Q: What does ωB97X-D3(BJ) give for the bimolecular gas-phase addition step SiH$_{4}$ + RuO$_{4}$ → RuH(O)$_{3}$(SiH$_{3}$O) (remark: a species has a lower, rearranged form)?
A: The Hirshfeld charge on the Ru in the product is 0.96 e and the Hirshfeld charge on the Si in the product is 0.36 e.

Task: estimate the ωB97X-D3(BJ) result for the gas-phase reaction Ru(C6H6) + Si(OH)3(Si(OH)3) → Ru(Si(OH)3)2(C6H6) (second reactant: a molecular model of an oxygen vacancy, which is an Si-Si bond; surface modeled: silica) (remark: the new group bends back onto the metal, which a surface may not allow).
Answer: Hirshfeld charge on the Ru in the product 0.17 e